At the HSE06 level, GaAsS₄ (I4̄) shows a bulk modulus K of 21 GPa.

According to r²SCAN, Ba₃Pb₂Nb₄O₁₅ (P3m1) has a formation energy from the elements of -2.88 eV per atom.

At the r²SCAN level, V₇Mo₂ (C2/m) (under biaxial strain of +2.25% in the (100) plane) shows a longest center-to-vertex distance in the Mo coordination polyhedron of 2.650 Å and an ε_zz (z normal to the (100) plane) of -2.152 %.

At the GAM level, Zr₅Se₄ (I4/m) (uniaxial [110] strain of -2%) shows a density of states N(E) averaged over approximately E_F ± 0.2 eV of 0.618 states/eV per atom.

According to HSE06, Mn₄FePtNi₄ (P4mm) (under biaxial strain of -0.8% in the (001) plane) has a net magnetization of 2.31 Bohr magnetons per atom.

According to r²SCAN, LaAlS₃ (R3̄c) has an atomic volume of 20.5 Å³/atom.

At the GGA-PBEsol level, Hf₃C₂ (P3̄m1) shows an atomic volume of 14.6 Å³/atom.

According to r2SCAN+D3(BJ), C2H8Cl2N4Te2Zn (P-1) (remark: doubtful) has a harmonic mean of the directional hole effective masses of 2.937 m_e.